DFT results

Compound & Symmetry & Method & Mean atomic volume [Å^3/atom] \\
\hline
RbAu3S2 & P-3m1 & r2SCAN & 28 \\